Calculated properties

Crystal; Space group; System; Method; Remark; Result
GaN; -; H–vacancy defect pair (Hᵢ–V_N), charge 0, Cs symmetry, atom: the defect's H, with 2 Ga as neighbours; r²SCAN; -; "Einstein frequency along the stiffest axis (all other atoms fixed) 1774 cm⁻¹; single-atom vibrational frequency along the axis of intermediate stiffness with all other atoms frozen 809 cm⁻¹; lowest vibrational wavenumber from the single-atom partial Hessian (all other atoms frozen) 747 cm⁻¹"
Si; -; H–Pd defect pair (Hᵢ–Pd_Si), charge +1, Cs symmetry, atom: the defect's H, with 1 Si and 1 Pd as neighbours; r²SCAN; -; "Einstein frequency along the stiffest axis (all other atoms fixed) 1544 cm⁻¹; single-atom vibrational frequency along the axis of intermediate stiffness with all other atoms frozen 1324 cm⁻¹; lowest vibrational wavenumber from the single-atom partial Hessian (all other atoms frozen) 369 cm⁻¹"
sinoite (Si₂N₂O); -; O on the N site (O_N), charge -1, C1 symmetry, atom: the defect's O, with 2 Si as neighbours; PBEsol at r2SCAN's lattice; -; Einstein frequency along the stiffest axis (all other atoms fixed) 925 cm⁻¹
beta-Si₃N₄; -; O–O defect pair (O_N–O_N), charge 0, C1 symmetry, atom: the defect's O with the shorter distance to its nearest Si, with 2 Si as neighbours; r²SCAN; the structure may be metastable in r2SCAN; "Einstein frequency along the stiffest axis (all other atoms fixed) 1023 cm⁻¹; single-atom vibrational frequency along the axis of intermediate stiffness with all other atoms frozen 420 cm⁻¹; lowest vibrational wavenumber from the single-atom partial Hessian (all other atoms frozen) 351 cm⁻¹"
α-quartz SiO₂; P3₂21; H–vacancy defect pair (Hᵢ–V_Si), charge +1, C1 symmetry, atom: the defect's H, with 1 O as neighbours; r²SCAN; "further local modes may be missing; may depend on the cell's size and k-points"; "Einstein frequency along the stiffest axis (all other atoms fixed) 3694 cm⁻¹; single-atom vibrational frequency along the axis of intermediate stiffness with all other atoms frozen 730 cm⁻¹; lowest vibrational wavenumber from the single-atom partial Hessian (all other atoms frozen) 350 cm⁻¹"
monoclinic HfO2; P21/c; Si on Hf's site next to interstitial N, charge +2, C1 symmetry, atom: the defect's Si, with 4 O and 1 N as neighbours; r²SCAN; -; "Einstein frequency along the stiffest axis (all other atoms fixed) 680 cm⁻¹; single-atom vibrational frequency along the axis of intermediate stiffness with all other atoms frozen 616 cm⁻¹; lowest vibrational wavenumber from the single-atom partial Hessian (all other atoms frozen) 468 cm⁻¹"
4H-SiC; P63mc; C on Si's site next to interstitial H, 4H polytype, charge -1, Cs symmetry, atom: the defect's H, with 1 C as neighbours; r²SCAN; -; "Einstein frequency along the stiffest axis (all other atoms fixed) 2508 cm⁻¹; single-atom vibrational frequency along the axis of intermediate stiffness with all other atoms frozen 1333 cm⁻¹; lowest vibrational wavenumber from the single-atom partial Hessian (all other atoms frozen) 1316 cm⁻¹"
α-Al₂O₃; R3̄c; N–F defect pair (N_O–F_O), charge 0, C1 symmetry, atom: the defect's F, with 4 Al as neighbours; r²SCAN; -; "Einstein frequency along the stiffest axis (all other atoms fixed) 444 cm⁻¹; single-atom vibrational frequency along the axis of intermediate stiffness with all other atoms frozen 364 cm⁻¹; lowest vibrational wavenumber from the single-atom partial Hessian (all other atoms frozen) 290 cm⁻¹"
baddeleyite (ZrO₂); -; Si–F defect pair (Si_Zr–F_O), charge -1, at a 4-fold site of O, C1 symmetry, atom: the defect's Si, with 3 O as neighbours; r²SCAN; -; "Einstein frequency along the stiffest axis (all other atoms fixed) 449 cm⁻¹; single-atom vibrational frequency along the axis of intermediate stiffness with all other atoms frozen 423 cm⁻¹; lowest vibrational wavenumber from the single-atom partial Hessian (all other atoms frozen) 378 cm⁻¹"
HfSiO₄; I4₁/amd; H–vacancy defect pair (Hᵢ–V_O), charge -3, C1 symmetry, atom: the defect's H, with 1 Si, 2 Hf and 1 O as neighbours; r²SCAN; -; "Einstein frequency along the stiffest axis (all other atoms fixed) 1691 cm⁻¹; single-atom vibrational frequency along the axis of intermediate stiffness with all other atoms frozen 1296 cm⁻¹; lowest vibrational wavenumber from the single-atom partial Hessian (all other atoms frozen) 608 cm⁻¹"
InGaZnO₄; P2/m; interstitial H atom (Hᵢ), Ga and Zn ordered in rows, charge +1, C1 but nearly Cs symmetry, atom: the defect's H, with 1 O as neighbours; r²SCAN; -; "Einstein frequency along the stiffest axis (all other atoms fixed) 3555 cm⁻¹; single-atom vibrational frequency along the axis of intermediate stiffness with all other atoms frozen 834 cm⁻¹; lowest vibrational wavenumber from the single-atom partial Hessian (all other atoms frozen) 667 cm⁻¹"
monoclinic Ga₂O₃; -; C–Be defect pair (C_O–Be_Ga), charge +3, at a 6-fold site of Ga and a 4-fold site of O, C1 but nearly Cs symmetry, atom: the defect's Be, with 4 O and 2 Ga as neighbours; r²SCAN; -; "Einstein frequency along the stiffest axis (all other atoms fixed) 787 cm⁻¹; single-atom vibrational frequency along the axis of intermediate stiffness with all other atoms frozen 624 cm⁻¹; lowest vibrational wavenumber from the single-atom partial Hessian (all other atoms frozen) 488 cm⁻¹"